First-principles data

CsCN7 (cesium azidotetrazolate) (#19) by r2SCAN shifted to the HSE06 gap -> onset of direct absorption at 1 per μm 4.79 eV, calculated onset above band gap 0.20 eV, onset of direct absorption at 10 per μm 4.79 eV, direct absorption at 589 nm 0.00 per μm, efficiency of an ideal solar cell 0.5 μm thick by direct absorption 0.0 %
SrRhAg (#74) by r²SCAN -> electrons per atom (filled shells, Rh 4d) 8.8, band centre from the Fermi level (filled shells, Rh 4d) -1.67 eV, electrons per atom (filled shells, Ag 4d) 9.8, band centre from the Fermi level (filled shells, Ag 4d) -5.13 eV
La3Ni2 (#12) by r²SCAN -> mean Bader charge (La) 0.86 e, mean Bader charge (Ni) -1.30 e
Ni3V2S8 (#55) by r2SCAN shifted to the HSE06 gap -> calculated onset above band gap 0.15 eV, onset of direct absorption at 10 per μm 1.05 eV, direct absorption at 589 nm 33 per μm, efficiency of an ideal solar cell 0.5 μm thick by direct absorption 25.2 %
Cu7GaAl4 (#2) by r²SCAN -> unscreened plasma energy of free electrons 6.28 eV, least unscreened plasma energy over polarisations 5.78 eV, lowest plasmon 16.50 eV, plasmonic quality −ε1/ε2 at 633 nm 0.04, sunlight absorbed by an opaque piece 32 %, daylight through a 10 nm film 15 %
NaNpN2 (#12) by r²SCAN -> elastic constant (C11) 262 GPa, elastic constant (C12) 92.3 GPa, elastic constant (C13) 28.9 GPa, elastic constant (C22) 167 GPa, elastic constant (C23) 26.4 GPa, elastic constant (C33) 102 GPa
La2Nb2N5 (#12) by r²SCAN -> bulk modulus 139 GPa
Ag2Al (#8) by r²SCAN -> states at the Fermi level per eV per atom of its element (Ag 4d) 0.047, states at the Fermi level per eV per atom of its element (Al 3p) 0.32